DFT results

DFT-r2SCAN run on fluorine at the Σ9 (221)[1-10] symmetric tilt grain boundary in fcc iridium, most open Ir substitutional site, solute coverage 1/0.89 nm⁻² (remark: this method missed its lab check) finished: solute segregation energy, referenced to a substitutional site in bulk Ir (negative values favour segregation) = -1.78 eV